Simulation summary

[HSE06+D3(BJ)] monoclinic Nb2Te6Zr (C2/m) (remark: doubtful: it includes the strain energy of another functional's geometry): formation energy = -0.63 eV per atom
[HSE06] Ru4IrNi2 (P3m1): formation energy = 0.15 eV per atom